First-principles data

Si–N bond cleavage in Si(NHSiH3)(NH2)2-NH2 (silicon nitride cluster model) via acid hydrolysis with aqueous H3O⁺, associative pathway, 3 additional explicit waters, etchant concentration 1 mol/L
functional: PBE0-D3(BJ)/SMD//B3LYP-D4
remark: this method missed its lab check
relative Gibbs energy of the post-reaction complex (25 °C, separated reactants as zero): -117.4 kJ/mol

1,4-di-tert-butyl-1,4-diazabutadiene adsorbed on bare Cu(111), coverage 0.67 per nm², intact
functional: rev-vdW-DF2
d_min(N_ads-Cu_surf): 2.07 angstrom

an isolated pair of neutral Cr and La atoms, lowest electronic state found, head-on collision, by centre-of-mass energy
functional: scalar-relativistic LDA
remark: not checked against measurements
turning-point distance for a collision energy of 1000 eV: 0.614 angstrom
turning-point distance for a collision energy of 3000 eV: 0.4411 angstrom

the aqueous cleavage of the Sn-N bond of Sn(OH)3-NHSn(OH)3 (a cluster model of the oxidised surface of a nitride of Sn) by HF2⁻, 3 further explicit waters, etchant at 1 mol/L, a path on which the metal first binds the new group
functional: PBE0-D3(BJ)/SMD//B3LYP-D4
remark: this method missed its lab check; includes the metal's uptake of water; the metal may hold too few waters; forms with a further bridge, which can be much lower, were left out
relative Gibbs energy of the post-reaction complex (25 °C, separated reactants as zero): -117.2 kJ/mol

an adlayer of ScCp on Sc/Si-terminated ScSi(010) (axes c < a < b), 1.16 nm² cell
functional: r²SCAN+rVV10//rev-vdW-DF2
remark: not checked against measurements; at best metastable in rev-vdW-DF2; may be too high, as it was run without spin
integral formation energy per adsorbate at 5.2 nm⁻², Sc(s)/CH4(g)/H2(g) references: 4.82 eV

a 4-atom W cluster on bare α-MoO3(010), unreacted with the surface
functional: HSE06+D3(BJ)//r²SCAN+rVV10
remark: the same calculation in r2SCAN+rVV10 missed its lab check; an atom lies within the surface; a larger cell may hold a lower, longer shape; rests on an intact structure that is metastable against reacting with the surface; the program warned about an electronic state; the flat form isn't level
energy of the heaped or upright form less the flat-lying form: -0.91 eV

elementary step *SiHOCH(CH2N(CH3)2)(CH3) → *SiOCH(CH2N(CH3)2)(CH3) + *H over NiSi2(111) (Si-terminated)
functional: rev-vdW-DF2
remark: not checked against measurements
reaction energy for separately adsorbed reactants and products: -0.09 eV

gas-phase dissociation Ir(dmae) → Ir + dmae, dmae: 2-dimethylaminoethoxo
functional: PBE0-D3(BJ)//ωB97X-D3(BJ)
remark: not checked against measurements
bond dissociation energy at 0 K: 3.12 eV

beta-silicon nitride (P63/m), Si monovacancy, μ_tot(q = 0) = 2 μB, μ_tot(q = -1) = 1 μB
functional: HISS
remark: such barriers missed their lab check, and real ones can be far lower
height of the crossing point above the initial-state minimum in the configuration coordinate diagram, hole capture at q = -1: 0.20 eV
activation barrier for capture of a hole at charge -1, Marcus model: 0.16 eV

interstitial H in amorphous InGaZnO4 of low density (5.53 g/cm³), charge -1, as a hydroxyl whose O is bonded to Zn at 1.96 Å, In at 2.14 Å, with the next O 1.8 Å from H
functional: r2SCAN
remark: a learned potential made the glass; this method's wavenumbers just missed their lab check
O-H stretching frequency in the harmonic approximation: 3300 cm⁻¹
O–H bond distance: 0.987 angstrom
Bader net charge on hydrogen: 0.60 e

the Pt vacancy on Al/Pt-terminated fluorite PtAl2(110), ideal cut
functional: r2SCAN
remark: this method missed its lab check on pure metals' adatoms; a lower path may exist; may not be converged with the cell's size; this ideal face wouldn't be stable in equilibrium
activation energy for migration along [-110]: 1.58 eV
sum of formation and migration energies for diffusion along [-110], stoichiometric composition at 300 °C: 2.57 eV

zinc-blende Si0.5Ge0.5, Mn in an interstitial position, ordered alloy, total magnetic moment 5 μB for q = +2 and 4 μB for q = +1
functional: HSE06 + one-dimensional multiphonon theory
remark: the carrier changes its orbital on the way; from an extrapolated curve; other routes probably dominate; such values missed their lab check badly, and real capture can be far faster
direct multiphonon electron capture cross-section at room temperature, charge state +2: 2.1e-24 cm²
direct multiphonon electron capture cross-section at 450 K, charge state +2: 6.9e-22 cm²
electron capture coefficient C_n at room temperature by direct multiphonon capture, initial charge state +2: 4.3e-17 cm³/s

tungsten-electrode stack, W(110)/a-Al2O3/W(110), with one oxygen vacancy, 1.3 angstrom from the electrode's outer atomic plane at interface no. 2, bonding partners 1 Al and 3 W, 8.8×10¹³ per square centimetre
functional: HSE06
remark: one site in one model
electrons donated by the defect to the electrode (Bader): 1.04

gaseous ZrHCl2⁺, singlet, cation of: dichlorohydridozirconium
functional: ωB97X-D3(BJ)
energy of zero-point vibrations: 0.236 eV

low-cristobalite SiO2 (101) facet carrying trimethylsilyloxy groups at 2.4/nm² and OH at 2.4/nm², C atom (in a molecule with no bond to the surface; bonded to 3 H and C; one of 2 alike) of intact adsorbed iPrOH, coverage 0.61 × 10¹⁴ cm⁻²
functional: r²SCAN ΔSCF on r²SCAN+rVV10 geometries
remark: its lab check passed, but had no case like this; one of several forms of this termination
E_B(C 1s) (adsorbate-free surface E_vac = 0, calibrated to one experimental line): 289.70 eV

germanium (Fd-3m), ordered alloy formed by replacing 1 out of every 2 Ge atoms with Si, cell formula GeSi, SG F-43m, charge 0, shear plane (111), shear direction [11-2], other σ_ij = 0
functional: PBEsol
shear stress (true) at 1.4% applied shear strain: 0.68 GPa
shear stress (true) at 3.5% applied shear strain: 1.63 GPa
shear stress (true) at 7% applied shear strain: 3.02 GPa
shear stress (true) at 10.5% applied shear strain: 4.09 GPa
shear stress (true) at 14% applied shear strain: 4.91 GPa
shear stress (true) at 17.5% applied shear strain: 5.47 GPa

wurtzite GaN (P63mc), Li on Ga's site next to O on N's site, in its lowest form at each charge
functional: HSE06
remark: not checked against measurements
lowest principal value of the force dipole tensor at defect charge q = +1, Fermi level at the top of the valence band (positive when it dilates the crystal): 0.8 eV
second-largest principal value of the elastic dipole tensor P_ij at q = +1 with the Fermi level at the valence band edge (positive sign for expansion): 3.8 eV
largest principal elastic dipole component, q = +1, Fermi level referenced to and set at the VBM (positive sign for lattice dilation): 8.1 eV

polar orthorhombic HfO2 (space group Pca2_1) with compensating V_O on 1.56% of O sites and Al on 6.25% of cation sites, the dopants filling adjacent cation planes normal to the b axis in turn, fully relaxed Hf30Al2O63 supercell
functional: r2SCAN
remark: not checked against measurements
cell length a: 5.254 angstrom
unit-cell edge b: 5.015 angstrom
c-axis lattice parameter: 5.061 angstrom

bulk GaAs (F-43m) in which 3.7% of the arsenic sites are occupied by carbon (impurity density 8.1×10²⁰ cm⁻³), periodically repeated neutral dopants, lattice constants fixed at the undoped r2SCAN values
functional: r2SCAN
mean Δa/a_0 (free cell): -0.720 %
(Δa/a)/N_dopant: -8.85 Å³

surface-hydroxylated α-Al2O3(0001) with bridge-bonded OH at an areal density of 15.3 nm⁻², band of the O-H stretch of hydrogen-bonded OH bonded to two Al and Hf (2 modes per cell) at the reacting site after the step O-H* + HfI4 → O-HfI3* + HI, A_cell = 1.4 nm²
functional: PBEsol
remark: the product may have lower forms
mean internuclear distance r of the bonds taking part in the stretch: 1.004 angstrom

TiSi (Pnma), interstitial N
functional: r2SCAN
Ω_rel (supercell size: 192 sites): 5.7 Å³
separation between the defect atom and its nearest Ti neighbour: 1.94 angstrom
Bader charge on the N point-defect atom: -1.84 e

elementary step AlH(CH3)2* → AlH(CH3)* + CH3* over the Al/Ni termination of NiAl(110) after deposition of 12.8 Al atoms per nm², lateral cell area: 0.94 nm²
functional: r²SCAN+rVV10//rev-vdW-DF2
remark: this method puts whole depositions too far uphill; an adsorbed state may be short-lived; the surface itself rearranges
reaction energy for separately adsorbed reactants and products: 0.00 eV

θ-CuAl2 with S substituted on Cu sites at the (112)[1-10] symmetric tilt grain boundary, ground-state solute position, one solute per 0.83 nm² of boundary
functional: r2SCAN
nearest Al neighbor distance of the S solute: 2.27 angstrom
S solute charge from Bader analysis: -1.85 e
V_Voronoi of the S solute: 16.3 Å³

H-covered diamond(001)-2×1, reaction H(g) + H* → H2(g) (abstraction by a radical) at a surface C atom, lateral cell area of 1.01 nm²
functional: transition-state theory on HSE06-D3(BJ)//r²SCAN+rVV10
remark: r2SCAN+rVV10 missed its lab check on barriers
log10 r (r in s⁻¹ per free site), from the gas phase at 1 Torr and 700 °C: 4.5
log10 r (r in s⁻¹ per free site), from the gas phase at 1 Torr and 900 °C: 4.7
log10 r (r in s⁻¹ per free site), from the gas phase at 1 Torr and 1100 °C: 4.9

gaseous HfBr2⁺, doublet, cation of: hafnium dibromide
functional: ωB97X-D3(BJ)
energy of zero-point vibrations: 0.043 eV

regular C-C bond with added 2 H near the interface of SiO2 on the polar faces of 4H-SiC (model 4), in the 4H-SiC, 1.1 Å away from interface 1 with SiO2, Si face (0001)
functional: HSE06
remark: one site in one model; the defect moves or rebonds away from this site; not checked against measurements
binding energy (positive if bound) relative to 2 separate atoms of interstitial H 7.2 Å into the 4H-SiC (Fermi level at the VBM of 4H-SiC): 2.04 eV
binding energy (positive if bound) relative to 2 separate atoms of interstitial H 7.2 Å into the 4H-SiC (Fermi level at mid-gap of 4H-SiC): 4.53 eV
binding energy (positive if bound) relative to 2 separate atoms of interstitial H 7.2 Å into the 4H-SiC (Fermi level at the CBM of 4H-SiC): 2.22 eV

initially bare NiSi(010), in the setting Pnma, whose b is the shortest axis, after adsorbing 14.2 Br per nm², 1.13 nm² cell
functional: r²SCAN+rVV10
remark: a rebuilt layer, which a real surface needn't reach; the starting surface has a lower form
mean Bader charge before modification of surface Ni bonded to 1 Br of the added atoms: -0.41 e
avg. Bader partial charge, surface Ni carrying 1 added Br, after modification: -0.28 e
pre-modification average Ni–Si back-bond distance (bonds that remain unbroken) at surface Ni sites that bind 1 added Br: 2.278 angstrom
post-modification average Ni–Si back-bond distance (unbroken bonds) at surface Ni sites with 1 added Br: 2.231 angstrom

gas-phase ion-pair formation e⁻ + MoCp2(OMe) → MoCp(OMe)⁺ + Cp⁻ + e⁻
functional: r²SCAN-D4//ωB97X-D3(BJ)
remark: not checked against measurements
thermochemical threshold at 0 K: 7.26 eV

amorphous InGaO_x (In/Ga = 1/5), O atom (bonded to 4 Ga; 3.88 Å from the defect) at an O vacancy holding one H (charge +1; as H on metal; the missing O was bonded to 3 Ga; nearest metals Ga at 1.9 Å, Ga at 2.1 Å, Ga at 2.3 Å, In at 3.0 Å and Ga at 3.4 Å)
functional: HSE06 on r²SCAN geometries
remark: such values missed their lab check; a learned potential made the glass; the sign means little, as η is near 1
¹⁷O quadrupole coupling C_Q (eQV_zz/h): 2.33 MHz

gas-phase reaction Al(CH3CH(CH2)CH3)2(N(CH3)2) → Al(CH3CH(CH2)CH3)2 + N(CH3)2
functional: RPBE//PBE0-D3(BJ)
remark: not checked against measurements
reaction enthalpy at 298 K: 328.3 kJ/mol

gas-phase reaction Al(NHMe)3 → AlH(NHMe)2 + HN=CH2
functional: transition-state theory on CCSD(T)//PBE0-D3(BJ)
remark: not checked against measurements
log10(k∞/s⁻¹) at 200 °C: -8.7
log10(k∞/s⁻¹) at 300 °C: -4.8
log10(k∞/s⁻¹) at 400 °C: -2.2

AlMo3 (Pm-3n), freestanding 0.43 nm thick membrane with (100) surface orientation, made, 3-atomic-layer film at 300 K, mixed Al–Mo termination at each surface, current flow along the less conducting <100> direction in the film plane
functional: RPBE on rescaled r²SCAN geometries
remark: not checked against measurements; functionals differ widely on its moments
conductance per unit width in the ballistic limit: 4.98 G₀/nm
ballistic conductance normalised to cross-sectional area: 0.884 ×10¹⁵ S/m²
ratio of ballistic conductance per cross-sectional area to that of the bulk: 1.57
conductivity relative to bulk at the same constant relaxation time: 1.30